Simulation summary

clean Ru(0001) surface, reaction [C2H3O2]* + Ru(PhEt)(Et-chd) → [C2H3O2]Ru(PhEt)* + Et-chd (Ru(PhEt)(Et-chd) = (1-ethyl-1,4-cyclohexadiene)(ethylbenzene)ruthenium) at a full inhibitor layer of acetic acid (bound by AcOH → C2H3O2* + ½ H2; 7.6 per nm²), less one molecule per cell,, A = 1.57 nm² per cell by rev-vdW-DF2//r2SCAN+rVV10 (remark: not checked against measurements) -> E(separated products) − E(separated reactants) 2.25 eV